Computed values

formula	system	method	remark	result
InGaZnO4 (amorphous)	O atom (neighbours Ga at 1.89 Å (which has 5 O), Zn at 1.91 Å (4 O), In at 2.02 Å (5 O)), pristine, quenched model 7, 1 eV broadening, energies calibrated against the measured ZnO peak	LAK with a full core hole on r2SCAN geometries	such values missed their lab check; a learned potential made the glass	O K-edge absorption threshold (taken at a cross-section of 0.25 Mb) 531.48 eV; O K-edge XAS intensity-weighted average energy (IWAE, 528–548 eV) 538.88 eV; location of the 1st of 3 maxima in the O K-edge absorption cross-section 534.2 eV; O K-edge photoabsorption peak location (no. 2 of 3) 537.3 eV; O K-edge absorption peak energy (3rd of 3 peaks) 539.3 eV
amorphous In-Ga mixed oxide with a molar In-to-Ga ratio of 3:1	O atom (of a hydroxyl; neighbours Ga at 1.91 Å (which has 4 O), In at 2.22 Å (6 O), In at 2.27 Å (6 O); H at 0.994 Å; 0.99 Å from the defect) at interstitial H (charge +1; as a hydroxyl; nearest metals Ga at 2.3 Å, In at 2.6 Å, In at 2.8 Å, In at 3.0 Å and In at 3.0 Å), broadened by 1 eV, energy scale aligned to the experimental peak of ZnO	r2SCAN with half a core hole	such values missed their lab check; a learned potential made the glass	O K-edge absorption threshold (taken at a cross-section of 0.25 Mb) 533.79 eV; O K-edge XAS intensity-weighted average energy (IWAE, 528–548 eV) 540.51 eV; energy of the sole O K-edge XANES peak 540.2 eV
amorphous indium gallium zinc oxide with an atomic ratio of In:Ga:Zn = 10:1:1	O atom (of a hydroxyl; neighbours Zn at 2.12 Å (which has 4 O), In at 2.19 Å (5 O), In at 2.20 Å (6 O); H at 0.982 Å; 0.98 Å from the defect) at interstitial H (charge +1; as a hydroxyl; nearest metals In at 2.5 Å, In at 2.6 Å, Zn at 2.8 Å, In at 3.1 Å and Ga at 3.3 Å), broadened by 1 eV, energy scale aligned to the experimental peak of ZnO	LAK with a full core hole on r2SCAN geometries	such values missed their lab check; a learned potential made the glass	O K-edge absorption threshold (taken at a cross-section of 0.25 Mb) 533.80 eV; O K-edge XAS intensity-weighted average energy (IWAE, 528–548 eV) 539.04 eV; location of the 1st of 3 maxima in the O K-edge absorption cross-section 535.5 eV; O K-edge photoabsorption peak location (no. 2 of 3) 537.5 eV; O K-edge absorption peak energy (3rd of 3 peaks) 540.5 eV
amorphous indium gallium zinc oxide with an atomic ratio of In:Ga:Zn = 3:1:2	O atom (neighbours Ga at 1.95 Å (which has 5 O), In at 2.05 Å (5 O), In at 2.15 Å (6 O), In at 2.35 Å (4 O); 2.9 Å from the defect) at an O vacancy (charge 0; the missing O was bonded to 3 In and 1 Zn; nearest metals Zn at 1.6 Å, In at 1.9 Å, In at 2.5 Å, In at 2.9 Å and In at 3.1 Å), broadened by 1 eV, energy scale aligned to the experimental peak of ZnO	r2SCAN with half a core hole	such values missed their lab check; a learned potential made the glass; it may ionize in a larger cell	O K-edge absorption threshold (taken at a cross-section of 0.25 Mb) 531.65 eV; O K-edge XAS intensity-weighted average energy (IWAE, 528–548 eV) 538.70 eV; location of the 1st of 3 maxima in the O K-edge absorption cross-section 533.8 eV; O K-edge photoabsorption peak location (no. 2 of 3) 536.2 eV; O K-edge absorption peak energy (3rd of 3 peaks) 539.7 eV
amorphous In-Ga-Zn oxide (In:Ga:Zn = 1:3:6)	O atom (of a hydroxyl; neighbours Zn at 1.97 Å (which has 4 O), In at 2.15 Å (5 O); H at 0.970 Å; 0.97 Å from the defect) at interstitial H (charge +1; as a hydroxyl; nearest metals Zn at 2.5 Å, In at 2.5 Å, Zn at 2.8 Å, In at 2.8 Å and Zn at 2.8 Å), 1 eV broadening, energy scale calibrated to ZnO's measured peak	LAK with a full core hole on r2SCAN geometries	such values missed their lab check; a learned potential made the glass	O K-edge absorption threshold (taken at a cross-section of 0.25 Mb) 533.04 eV; O K-edge XAS intensity-weighted average energy (IWAE, 528–548 eV) 539.06 eV; location of the 1st of 2 maxima in the O K-edge absorption cross-section 534.5 eV; O K-edge photoabsorption peak location (no. 2 of 2) 537.9 eV
amorphous In-Ga-Zn oxide (In:Ga:Zn = 2:1:2)	O atom (neighbours Ga at 1.92 Å (which has 5 O), Ga at 2.05 Å (5 O), In at 2.40 Å (7 O), In at 2.44 Å (6 O)), defect-free, quenched sample 1, 1 eV broadening, energy scale calibrated to ZnO's measured peak	LAK with a full core hole on r2SCAN geometries	such values missed their lab check; a learned potential made the glass	O K-edge absorption threshold (taken at a cross-section of 0.25 Mb) 531.92 eV; O K-edge XAS intensity-weighted average energy (IWAE, 528–548 eV) 538.37 eV; location of the 1st of 2 maxima in the O K-edge absorption cross-section 533.8 eV; O K-edge photoabsorption peak location (no. 2 of 2) 538.4 eV
amorphous indium gallium zinc oxide with an atomic ratio of In:Ga:Zn = 1:1:2	O atom (neighbours Ga at 1.82 Å (which has 4 O), In at 2.09 Å (5 O), In at 2.13 Å (5 O); 2.74 Å from the defect) at an O vacancy (charge +2; the missing O was bonded to 1 In and 2 Ga; nearest metals In at 2.2 Å, Ga at 3.0 Å, Ga at 3.0 Å, Zn at 3.1 Å and Ga at 3.4 Å), broadened by 1 eV, energy scale aligned to the experimental peak of ZnO	r2SCAN with half a core hole	such values missed their lab check; a learned potential made the glass	O K-edge absorption threshold (taken at a cross-section of 0.25 Mb) 531.27 eV; O K-edge XAS intensity-weighted average energy (IWAE, 528–548 eV) 538.62 eV; location of the 1st of 3 maxima in the O K-edge absorption cross-section 534.5 eV; O K-edge photoabsorption peak location (no. 2 of 3) 538.3 eV; O K-edge absorption peak energy (3rd of 3 peaks) 541.0 eV
amorphous In-Ga mixed oxide with a molar In-to-Ga ratio of 1:1	O atom (neighbours Ga at 1.84 Å (which has 4 O), Ga at 1.85 Å (4 O), In at 2.10 Å (6 O)), pristine, quenched model 4, 1 eV broadening, energies calibrated against the measured ZnO peak	r2SCAN with a full core hole	such values missed their lab check; a learned potential made the glass	O K-edge absorption threshold (taken at a cross-section of 0.25 Mb) 532.51 eV; O K-edge XAS intensity-weighted average energy (IWAE, 528–548 eV) 538.97 eV; location of the 1st of 3 maxima in the O K-edge absorption cross-section 534.7 eV; O K-edge photoabsorption peak location (no. 2 of 3) 538.5 eV; O K-edge absorption peak energy (3rd of 3 peaks) 546.8 eV
amorphous indium gallium zinc oxide with an atomic ratio of In:Ga:Zn = 5:1:3	O atom (of a hydroxyl; neighbours Zn at 1.96 Å (which has 4 O), In at 2.20 Å (6 O), In at 2.63 Å (6 O); H at 0.997 Å; 1.0 Å from the defect) at interstitial H (charge +1; as a hydroxyl; nearest metals Zn at 2.4 Å, In at 2.5 Å, In at 2.8 Å, In at 3.0 Å and In at 3.1 Å), broadened by 1 eV, energy scale aligned to the experimental peak of ZnO	r2SCAN with half a core hole	such values missed their lab check; a learned potential made the glass	O K-edge absorption threshold (taken at a cross-section of 0.25 Mb) 533.15 eV; O K-edge XAS intensity-weighted average energy (IWAE, 528–548 eV) 539.95 eV; energy of the sole O K-edge XANES peak 540.3 eV
amorphous indium gallium zinc oxide with an atomic ratio of In:Ga:Zn = 1:3:2	O atom (neighbours Ga at 1.93 Å (which has 4 O), Ga at 1.96 Å (3 O), Ga at 2.01 Å (4 O), In at 2.41 Å (5 O); 2.36 Å from the defect) at an O vacancy (charge 0; the missing O was bonded to 3 Ga; nearest metals Ga at 1.4 Å, Ga at 1.7 Å, Ga at 2.1 Å, Ga at 3.5 Å and Ga at 3.5 Å), broadened by 1 eV, energy scale aligned to the experimental peak of ZnO	LAK with a full core hole on r2SCAN geometries	such values missed their lab check; a learned potential made the glass	O K-edge absorption threshold (taken at a cross-section of 0.25 Mb) 532.54 eV; O K-edge XAS intensity-weighted average energy (IWAE, 528–548 eV) 538.43 eV; location of the 1st of 3 maxima in the O K-edge absorption cross-section 533.7 eV; O K-edge photoabsorption peak location (no. 2 of 3) 536.3 eV; O K-edge absorption peak energy (3rd of 3 peaks) 538.3 eV
Ga2O3 (amorphous)	O atom (neighbours Ga at 1.85 Å (which has 5 O), Ga at 1.87 Å (4 O), Ga at 1.92 Å (5 O)), pristine, quenched model 3, 1 eV broadening, energies calibrated against the measured ZnO peak	r2SCAN with half a core hole	such values missed their lab check; a learned potential made the glass	O K-edge absorption threshold (taken at a cross-section of 0.25 Mb) 532.75 eV; O K-edge XAS intensity-weighted average energy (IWAE, 528–548 eV) 539.39 eV; location of the 1st of 4 maxima in the O K-edge absorption cross-section 534.9 eV; O K-edge photoabsorption peak location (no. 2 of 4) 538.8 eV; O K-edge absorption peak energy (3rd of 4 peaks) 541.1 eV; E_peak (O K-edge XAS, peak 4 of 4) 543.1 eV
amorphous In-Ga-Zn oxide (In:Ga:Zn = 1:1:4)	O atom (neighbours Zn at 1.94 Å (which has 4 O), Zn at 1.96 Å (4 O), Zn at 1.97 Å (4 O), Zn at 2.05 Å (5 O)), defect-free, quenched sample 4, 1 eV broadening, energy scale calibrated to ZnO's measured peak	LAK with a full core hole on r2SCAN geometries	such values missed their lab check; a learned potential made the glass	O K-edge absorption threshold (taken at a cross-section of 0.25 Mb) 531.81 eV; O K-edge XAS intensity-weighted average energy (IWAE, 528–548 eV) 538.71 eV; location of the 1st of 3 maxima in the O K-edge absorption cross-section 534.1 eV; O K-edge photoabsorption peak location (no. 2 of 3) 539.0 eV; O K-edge absorption peak energy (3rd of 3 peaks) 545.9 eV
amorphous In-Zn mixed oxide with a molar In-to-Zn ratio of 1:3	O atom (neighbours In at 2.16 Å (which has 6 O), In at 2.16 Å (6 O), In at 2.18 Å (5 O), In at 2.32 Å (6 O)), pristine, quenched model 1, 1 eV broadening, energies calibrated against the measured ZnO peak	r2SCAN with half a core hole	such values missed their lab check; a learned potential made the glass	O K-edge absorption threshold (taken at a cross-section of 0.25 Mb) 531.32 eV; O K-edge XAS intensity-weighted average energy (IWAE, 528–548 eV) 538.32 eV; location of the 1st of 2 maxima in the O K-edge absorption cross-section 534.1 eV; O K-edge photoabsorption peak location (no. 2 of 2) 537.3 eV
amorphous indium gallium zinc oxide with an atomic ratio of In:Ga:Zn = 4:1:1	O atom (neighbours Ga at 1.94 Å (which has 5 O), Zn at 2.05 Å (4 O), In at 2.21 Å (5 O), In at 2.23 Å (6 O); 2.57 Å from the defect) at an O vacancy (charge +2; the missing O was bonded to 3 In and 1 Zn; nearest metals Zn at 2.1 Å, In at 2.4 Å, In at 2.7 Å, In at 2.8 Å and Ga at 3.2 Å), broadened by 1 eV, energy scale aligned to the experimental peak of ZnO	r2SCAN with a full core hole	such values missed their lab check; a learned potential made the glass; includes a lasting rearrangement of the glass	O K-edge absorption threshold (taken at a cross-section of 0.25 Mb) 531.85 eV; O K-edge XAS intensity-weighted average energy (IWAE, 528–548 eV) 538.25 eV; location of the 1st of 2 maxima in the O K-edge absorption cross-section 534.4 eV; O K-edge photoabsorption peak location (no. 2 of 2) 539.3 eV
amorphous In-Zn mixed oxide with a molar In-to-Zn ratio of 1:1	O atom (neighbours Zn at 1.90 Å (which has 4 O), In at 2.23 Å (6 O), In at 2.31 Å (5 O), In at 2.32 Å (6 O)), pristine, quenched model 4, 1 eV broadening, energies calibrated against the measured ZnO peak	r2SCAN with a full core hole	such values missed their lab check; a learned potential made the glass	O K-edge absorption threshold (taken at a cross-section of 0.25 Mb) 531.26 eV; O K-edge XAS intensity-weighted average energy (IWAE, 528–548 eV) 538.22 eV; location of the 1st of 3 maxima in the O K-edge absorption cross-section 533.0 eV; O K-edge photoabsorption peak location (no. 2 of 3) 537.9 eV; O K-edge absorption peak energy (3rd of 3 peaks) 546.0 eV
In2O3 (amorphous)	O atom (neighbours In at 2.08 Å (which has 5 O), In at 2.20 Å (6 O), In at 2.29 Å (5 O), In at 2.33 Å (6 O)), quenched structure 1 without defects, reorganized into a lower-energy form, spectrum broadened by 1 eV, energy scale aligned using the measured ZnO peak	LAK with a full core hole on r2SCAN geometries	such values missed their lab check; a learned potential made the glass	O K-edge absorption threshold (taken at a cross-section of 0.25 Mb) 531.67 eV; O K-edge XAS intensity-weighted average energy (IWAE, 528–548 eV) 538.02 eV; location of the 1st of 3 maxima in the O K-edge absorption cross-section 533.6 eV; O K-edge photoabsorption peak location (no. 2 of 3) 537.7 eV; O K-edge absorption peak energy (3rd of 3 peaks) 545.2 eV
amorphous indium gallium zinc oxide with an atomic ratio of In:Ga:Zn = 3:1:1	mean spectrum of 8 random O atoms, pristine, quenched model 3, 1 eV broadening, energies calibrated against the measured ZnO peak	r2SCAN with a full core hole	such values missed their lab check; a learned potential made the glass	O K-edge absorption threshold (taken at a cross-section of 0.25 Mb) 531.85 eV; O K-edge XAS intensity-weighted average energy (IWAE, 528–548 eV) 538.46 eV; location of the 1st of 2 maxima in the O K-edge absorption cross-section 533.6 eV; O K-edge photoabsorption peak location (no. 2 of 2) 538.5 eV
amorphous indium gallium zinc oxide with an atomic ratio of In:Ga:Zn = 5:1:6	O atom (neighbours Zn at 1.94 Å (which has 3 O), In at 2.09 Å (6 O), In at 2.16 Å (6 O); 3.1 Å from the defect) at an O vacancy (charge 0; the missing O was bonded to 1 In, 1 Ga and 1 Zn; nearest metals Zn at 1.5 Å, Ga at 1.7 Å, In at 2.7 Å, Zn at 3.2 Å and Zn at 3.4 Å), broadened by 1 eV, energy scale aligned to the experimental peak of ZnO	LAK with a full core hole on r2SCAN geometries	such values missed their lab check; a learned potential made the glass; it may ionize in a larger cell	O K-edge absorption threshold (taken at a cross-section of 0.25 Mb) 531.42 eV; O K-edge XAS intensity-weighted average energy (IWAE, 528–548 eV) 538.23 eV; location of the 1st of 5 maxima in the O K-edge absorption cross-section 532.9 eV; O K-edge photoabsorption peak location (no. 2 of 5) 534.7 eV; O K-edge absorption peak energy (3rd of 5 peaks) 536.4 eV; E_peak (O K-edge XAS, peak 4 of 5) 538.2 eV
amorphous indium gallium zinc oxide with an atomic ratio of In:Ga:Zn = 2:1:1	O atom (neighbours Ga at 1.82 Å (which has 4 O), In at 2.08 Å (5 O), In at 2.23 Å (6 O); 3.39 Å from the defect) at an O vacancy (charge 0; the missing O was bonded to 3 In and 1 Zn; nearest metals Zn at 1.7 Å, In at 1.8 Å, In at 2.2 Å, In at 2.6 Å and Zn at 3.5 Å), broadened by 1 eV, energy scale aligned to the experimental peak of ZnO	r2SCAN with a full core hole	such values missed their lab check; a learned potential made the glass	O K-edge absorption threshold (taken at a cross-section of 0.25 Mb) 531.54 eV; O K-edge XAS intensity-weighted average energy (IWAE, 528–548 eV) 538.40 eV; location of the 1st of 2 maxima in the O K-edge absorption cross-section 534.2 eV; O K-edge photoabsorption peak location (no. 2 of 2) 537.2 eV
amorphous indium gallium zinc oxide with an atomic ratio of In:Ga:Zn = 4:2:3	O atom (neighbours Ga at 1.84 Å (which has 4 O), Ga at 1.86 Å (4 O), Ga at 1.94 Å (5 O)), pristine, quenched model 4, 1 eV broadening, energies calibrated against the measured ZnO peak	r2SCAN with half a core hole	such values missed their lab check; a learned potential made the glass	O K-edge absorption threshold (taken at a cross-section of 0.25 Mb) 532.86 eV; O K-edge XAS intensity-weighted average energy (IWAE, 528–548 eV) 539.45 eV; location of the 1st of 2 maxima in the O K-edge absorption cross-section 537.3 eV; O K-edge photoabsorption peak location (no. 2 of 2) 540.1 eV